{"formula": "Ti₅Si₅Se₄S", "sg": "P4/n", "xc": "r2SCAN meta-GGA", "shear modulus G [GPa]": 54, "tensile modulus [GPa]": 129}
{"formula": "aluminum chromium oxide (AlCr₃O₆)", "sg": "R-3", "xc": "r2SCAN meta-GGA", "shear modulus G [GPa]": 118, "tensile modulus [GPa]": 301}
{"formula": "CrO(PO4)", "sg": "P4/n", "xc": "r2SCAN meta-GGA", "maximum local magnetic moment [μ_B]": 0.79, "saturation magnetization [T]": 0.14, "energetic preference for ferromagnetism over the lowest-lying alternative ordering [meV per magnetic atom]": 1}
{"formula": "manganese silicide (Mn₅Si₂)", "sg": "P4₁2₁2", "xc": "r2SCAN meta-GGA", "remark": "the magnetic order is undecided", "maximum local magnetic moment [μ_B]": 3.56, "saturation magnetization [T]": 0.13, "magnitude of the spin polarization at the Fermi level [%]": 5}